DFT results

1. a shorted capacitor of polar (Pca21) Hf0.5Zr0.5O2 (001) between Ti-ended TiN(111) electrodes, 8 cation planes thick, ordered alloy, rock-salt TiN strained to fit the film, abrupt single-domain model, polarization counted from cubic fluorite, with Zr in place of all the outermost cations at its top interface: LDA on r2SCAN+rVV10 geometries (remark: not checked against measurements; a band edge may be pinned at the Fermi level; electrons in the film probably pin an interface's barrier) difference between the polarities in the two interfaces' mean electron barrier (polarized up minus down) -0.06 eV
2. orthorhombic (Pca2_1) ZrO$_{2}$(001) ferroelectric capacitor with W(110) electrodes at zero bias, 8 cation planes thick, bcc W strained to fit the film, abrupt single-domain model, polarization counted from cubic fluorite, with 1/2 F added for each outermost cation at its top interface: RPBE on r2SCAN+rVV10 geometries (remark: not checked against measurements) difference between the polarities in the two interfaces' mean electron barrier (polarized up minus down) 0.07 eV, energy difference between the polarities (polarized up minus down) -0.02 J/m²
3. orthorhombic (Pca2_1) Hf$_{0.5}$Zr$_{0.5}$O$_{2}$(111) ferroelectric capacitor with Ru(0001) electrodes at zero bias, 6 cation planes thick, ordered alloy, hcp Ru strained to fit the film, abrupt single-domain model, polarization counted from cubic fluorite, with V in place of all the outermost cations and 1/2 O added for each outermost cation at its top interface: RPBE on r2SCAN+rVV10 geometries (remark: not checked against measurements; sensitive to spin) difference between the polarities in the two interfaces' mean electron barrier (polarized up minus down) 0.20 eV
4. shorted Hf$_{0.5}$Zr$_{0.5}$O$_{2}$-based FeCAP (Pca21 phase, (111) orientation) with Pt(111) electrodes, 6 cation planes thick, ordered alloy, fcc Pt strained to fit the film, abrupt single-domain model, polarization counted from cubic fluorite, with 1/2 O removed and 1/2 N added for each outermost cation at its top interface: TASK on r2SCAN+rVV10 geometries (remark: not checked against measurements; an electrode reconstructed) difference between the polarities in the two interfaces' mean electron barrier (polarized up minus down) 0.11 eV